## NiMg in Pm-3m, cubic, (110) face, 6.4 Å slab
LDA results
surface energy: 1.49 J/m2

## Li6VCl8 in Fm-3m, cubic, neutral Cl vacancy defect (6-fold site), 30-atom host supercell, chemical potentials taken from the elemental phases
LDA results
formation energy: 5.00 eV